[rSCAN] vacancy-ordered double perovskite rubidium hexachlorostannate, neutral tin vacancy (VSn), 36 atoms/cell (remark: doubtful: the run may have ended in a false, metastable or unconverged electronic or spin state): net spin moment of the cell = 4 μB, largest spin moment on one atom = 0.649 μB
[DFT-PBE] AlF3 (space group Pm-3m), Zn substituting for Al, 11.1% Zn: net spin moment of the cell = 1 μB, largest spin moment on one atom = 0.180 μB
[DFT (LDA)] Al4AsGa4P7 (space group P3m1, no. 156), neutral aluminum vacancy (VAl) (site 2 of 4), 48 atoms/cell (remark: doubtful: the moment doesn't fit the electron count, so bands are partly filled on this k-mesh): net spin moment of the cell = 0.887 μB, largest spin moment on one atom = 0.183 μB
[r²SCAN+rVV10] HfSe6Zr2 (space group P-3m1, no. 164), neutral zirconium vacancy (VZr), 36 atoms/cell (remark: doubtful: the moment doesn't fit the electron count, so bands are partly filled on this k-mesh): net spin moment of the cell = 2.133 μB, largest spin moment on one atom = 0.251 μB
[HSEsol] InSbSe2Te, substitutional tin impurity at the antimony site (SnSb) in a sheet, 25% Sn substitution (remark: doubtful): net spin moment of the cell = 0.500 μB, largest spin moment on one atom = 0.092 μB
[DFT-PBEsol] O8SiSn3 (space group Cmmm, no. 65), substitutional nitrogen impurity at the oxygen site (NO) (next to 1 Si and 2 Sn), on 1 of 16 sublattice sites: net spin moment of the cell = 1 μB, largest spin moment on one atom = 0.597 μB
[HSEsol] magnesium germanium nitride (space group R-3m, no. 166), substitutional silver impurity at the magnesium site (AgMg), on 1 of 7 sublattice sites (remark: doubtful): net spin moment of the cell = 0.250 μB, largest spin moment on one atom = 0.061 μB
[PBE+D3(BJ)] In4TeSe2S (space group P3m1), Pb substituting for In (site 1 of 4), 1 in 16 (remark: doubtful: the moment doesn't fit the electron count, so bands are partly filled on this k-mesh): net spin moment of the cell = 0.667 μB, largest spin moment on one atom = 0.073 μB
[r²SCAN+D3(BJ)] 2H-MoSSe, substitutional bromine impurity at the sulfur site (BrS), on 1 of 8 sublattice sites (remark: doubtful: the moment doesn't fit the electron count, so bands are partly filled on this k-mesh): net spin moment of the cell = 0.621 μB, largest spin moment on one atom = 0.184 μB
[PBE+D3(BJ)] Sb2SnTe4, substitutional bismuth impurity at the tin site (BiSn) in a sheet, in-plane biaxial strain ε = +1%, substitution fraction 1/4 (remark: doubtful): net spin moment of the cell = 0.000 μB, largest spin moment on one atom = 0.000 μB
[r²SCAN+D3(BJ)] BiSb3Se2Te4 (space group Cm), neutral Sb vacancy (site 1 of 3), 30-atom cell (remark: doubtful): net spin moment of the cell = 0.348 μB, largest spin moment on one atom = 0.033 μB
[DFT (LDA)] hafnium nitride chloride, substitutional vanadium impurity at the hafnium site in a sheet, on 1 of 8 sublattice sites: net spin moment of the cell = 1 μB, largest spin moment on one atom = 0.908 μB
[DFT-PBEsol] InAs (space group P3m1), neutral As-on-In antisite, 36-atom cell (remark: doubtful): net spin moment of the cell = 0.246 μB, largest spin moment on one atom = 0.021 μB
[r²SCAN+rVV10] GaIn3Se4 (space group P3m1, no. 156), neutral gallium vacancy (VGa), 32 atoms/cell (remark: doubtful): net spin moment of the cell = 1 μB
[DFT-PBE] MoSe2Te2W (space group P3m1, no. 156), substitutional scandium impurity at the tungsten site (ScW), on 1 of 4 sublattice sites (remark: doubtful: the moment doesn't fit the electron count, so bands are partly filled on this k-mesh): net spin moment of the cell = 0.521 μB, largest spin moment on one atom = 0.129 μB
[DFT (r2SCAN)] wurtzite CdTe (space group P63mc), neutral Cd-on-Te antisite, 36-atom cell (remark: doubtful): net spin moment of the cell = 0.476 μB, largest spin moment on one atom = 0.038 μB
[DFT (r2SCAN)] CoTiO3 (space group R-3), Hf substituting for Ti, 1 in 8: net spin moment of the cell = 24 μB, largest spin moment on one atom = 2.543 μB
[DFT-PBEsol] HfZrGe2O8 (space group C2), Al substituting for Ge (site 1 of 2), 1 in 4 (remark: doubtful: it relaxed to a cell whose proportions differ from the given one's by over 8%): net spin moment of the cell = 1 μB, largest spin moment on one atom = 0.099 μB
[DFT-PBEsol] Sr2MgH6 (space group P-3m1), neutral Li interstitial, 27-atom cell (remark: doubtful): net spin moment of the cell = 0.397 μB, largest spin moment on one atom = 0.017 μB
[DFT-PBEsol] GeIn2O7Si (space group Cm, no. 8), substitutional aluminum impurity at the germanium site (AlGe), on 1 of 4 sublattice sites: net spin moment of the cell = 1 μB, largest spin moment on one atom = 0.326 μB
[DFT-PBE] MgO8Zn7 (space group P3m1, no. 156), substitutional nitrogen impurity at the oxygen site (NO) (site 8 of 8), 12.5% N substitution (remark: doubtful): net spin moment of the cell = 0.236 μB, largest spin moment on one atom = 0.062 μB
[PBE+D3(BJ)] MoSe4W (space group P-6m2, no. 187), substitutional antimony impurity at the molybdenum site (SbMo), +2.4% biaxial strain in the (0001) plane, 1/4 doping: net spin moment of the cell = 0.994 μB, largest spin moment on one atom = 0.233 μB
[AM05] Al2GaN6Sc3 (space group R3, no. 146), neutral scandium vacancy (VSc), 24 atoms/cell: net spin moment of the cell = 3.002 μB, largest spin moment on one atom = 0.490 μB
[r²SCANh] C6Si5Sn (space group P3m1, no. 156), neutral tin vacancy (VSn), 48 atoms/cell (remark: doubtful: the moment doesn't fit the electron count, so bands are partly filled on this k-mesh): net spin moment of the cell = 1.5 μB, largest spin moment on one atom = 0.385 μB
[PBEsol+D3(BJ)] chalcopyrite magnesium silicon nitride, substitutional antimony impurity at the magnesium site (SbMg), on 1 of 10 sublattice sites (remark: doubtful: the moment doesn't fit the electron count, so bands are partly filled on this k-mesh): net spin moment of the cell = 0.630 μB, largest spin moment on one atom = 0.083 μB
[DFT-PBEsol] nickel orthotellurate (space group R3, no. 146), substitutional niobium impurity at the tellurium site (NbTe), on 1 of 4 sublattice sites (remark: not the ground state): net spin moment of the cell = 23 μB, largest spin moment on one atom = 1.551 μB
[DFT-PBE] Se3TeZn4 (space group P-43m, no. 215), neutral zinc vacancy (VZn), 32 atoms/cell (remark: doubtful: the moment doesn't fit the electron count, so bands are partly filled on this k-mesh): net spin moment of the cell = 0.886 μB, largest spin moment on one atom = 0.185 μB
[DFT-PBE] TiSn2S4Se2 (space group Cm), Cl substituting for Se (next to 1 Sn and 2 Ti), 25% Cl (remark: doubtful): net spin moment of the cell = 0.001 μB, largest spin moment on one atom = 0.000 μB
[WC] BeBr2 (space group P3121), Au substituting for Be, 1 in 9: net spin moment of the cell = 1 μB, largest spin moment on one atom = 0.304 μB
[PBE+D3(BJ)] In4SSe3 (space group P3m1, no. 156), substitutional iodine impurity at the selenium site (ISe) (site 1 of 3), on 1 of 12 sublattice sites (remark: doubtful): net spin moment of the cell = 0.112 μB, largest spin moment on one atom = 0.005 μB
[hybrid DFT (HSE06)] Al4S2SeTe (space group P3m1, no. 156), substitutional silicon impurity at the aluminum site (SiAl) (site 3 of 4), on 1 of 16 sublattice sites (remark: doubtful): net spin moment of the cell = 0.500 μB, largest spin moment on one atom = 0.012 μB
[DFT (LDA)] AlBN2 (space group P-4m2, no. 115), substitutional lead impurity at the aluminum site (PbAl), on 1 of 8 sublattice sites: net spin moment of the cell = 0.995 μB, largest spin moment on one atom = 0.129 μB